First-principles data

We ran r2SCAN+SOC on the (100) surface of BaMg2AgSi (barium magnesium silver silicide) (space group I4mm) (9.1 Å film) and found that its density of states within about 0.2 eV of the Fermi energy is 0.462 states/eV per atom.

We ran DFT-r2SCAN on LaIrAl (space group Pnma) and found that its cell parameter a is 7.186 angstrom, its cell length b is 4.271 angstrom and its lattice parameter c is 8.221 angstrom.

We ran DFT-PBEsol on neutral Vac_{B} in CaB2NbO6 (space group R-3) (40-atom cell) and found that its density of states within about 0.4 eV of the Fermi energy is 0.376 states/eV per atom.

We ran DFT-HSE06 on the (100) surface of In4AlAs2Sb3 (space group Imm2) (4.4 Å film) and found that its calculated VBM–CBM gap is 1.60 eV.

When Y_{Pt} in A15 Nb3Pt (space group Pm-3n) (1 in 8) is calculated with r2SCAN+D3(BJ)-ATM, the substitution energy E_sub is 3.87 eV.

We ran DFT-HSE06 on Sc5Si2Bi (space group Fmmm) and found that its density of states within about 0.4 eV of the Fermi energy is 0.820 states/eV per atom.

When neutral Si_{i} in Y2Ir4GeSi3 (space group P-4m2) (30-atom cell) is calculated with r2SCAN-L, the density of states within about 0.4 eV of the Fermi energy is 0.392 states/eV per atom.

When a two-dimensional crystal of Au2BrI is calculated with rMS-RPBEl (remark: doubtful), the electron affinity (EA) is 2.71 eV.

We ran DFT-PBEsol on neutral Vac_{Al} (6-fold site) in intermetallic Ru5Al6 (space group C2/m) (33-atom cell, Al-rich) (remark: doubtful: it relaxed to a cell whose proportions differ from the given one's by over 8%) and found that its defect formation energy is 4.10 eV.

When a two-dimensional crystal of Ge2SeTe (space group Pmc2_1) (1 layer) is calculated with GW (G0W0 from r2SCAN), the calculated VBM–CBM gap is 1.59 eV.

We ran PBEsol+DMFT on As substituting for Se in PdSe (space group P42/mmc) (12.5% As) and found that its long-time d-shell moment in the paramagnet (maximum over sites) is 0.024 μ_B and its largest instantaneous d-shell magnetic moment is 0.814 μ_B.

When neutral Vac_{O} (site 3 of 4) in Rb4CuSi2O7 (space group P-1) (28-atom cell, from the pure elements) is calculated with r2SCAN+D4 (remark: doubtful: it includes the strain energy of another functional's geometry), the defect formation energy is 5.79 eV.

When CuAg3Zn2Si2S8 (space group P1) is calculated with TASK, the calculated VBM–CBM gap is 2.47 eV.

We ran HISS on the (100) surface of intermetallic MgLaSn (space group I4/mmm) (9.1 Å film) and found that its calculated VBM–CBM gap is 0.00 eV.

We ran HISS on the (10-11) surface of BaFe2H6 (barium iron hydride) (space group P6/mmm) (12.3 Å film) and found that its max. atomic spin moment ms is 2.986 μ_B.

When Cr3W4CN6 (space group P3m1) is calculated with SOGGA (remark: doubtful: it includes the strain energy of another functional's geometry), the formation enthalpy is -0.45 eV atom⁻¹.